Simulation summary

Within r²SCAN+rVV10, monoclinic TiMo3STe7 [#6] is found to have a DOS within ~0.4 eV of E_F of 0.454 states/eV per atom.

tetragonal BaZn3Ga [#107] was studied in LDA, where its DOS within ~0.4 eV of E_F equals 0.541 states/eV per atom.

Within SG4, Ca replacing Mg in orthorhombic SrMg2Rh [#63] (substitution level 1/16) is found to have a DOS within ~0.4 eV of E_F of 0.523 states/eV per atom.

tetragonal Mg2ScZrAu2Ag2 [#115] was studied in M11-L, where its DOS within ~0.4 eV of E_F equals 0.552 states/eV per atom.

Neutral Ni on the Ge site in tetragonal CaNiRuGe2 [#119] (25-atom host supercell) was studied in optPBE-vdW, where its DOS within ~0.4 eV of E_F equals 0.551 states/eV per atom.

Within r2SCAN, tetragonal Zr2Ti2GeSi [#99] is found to have a DOS within ~0.4 eV of E_F of 0.778 states/eV per atom.

Within r2SCAN, a neutral vacant Pd site (site 2 of 5) in tetragonal HfMnPd14 [#123] (32-atom host supercell) is found to have a DOS within ~0.4 eV of E_F of 0.936 states/eV per atom, an electron spin polarization in an energy window around E_F of -8.48 %, a M_tot per cell of 11.12 μB and a largest single-site spin moment (m_max) of 4.119 μB.

Within WC, W substituting for Ti in Ti2GaC MAX phase [P63/mmc] (1 in 16) is found to have a DOS within ~0.4 eV of E_F of 0.377 states/eV per atom.

Within PBEsol, rhombohedral Ba6PtAu2P [#146] is found to have a DOS within ~0.4 eV of E_F of 0.766 states/eV per atom.

A neutral vacant Ge site in orthorhombic BaRh3Ge2 [#74] (36-atom host supercell) was studied in r2SCAN, where its DOS within ~0.4 eV of E_F equals 0.426 states/eV per atom.

Within PBEsol, Al replacing Si in tetragonal CaZn2Si2 [#139] (substitution level 1/10) is found to have a DOS within ~0.4 eV of E_F of 0.214 states/eV per atom.

Within HSE12, orthorhombic Sc4BiSe3 [#69] is found to have a DOS within ~0.4 eV of E_F of 0.384 states/eV per atom.